At the r2SCAN+U level, CsCoO2 (space group C2/c) shows a magnetic moment of 0.33 μB/atom.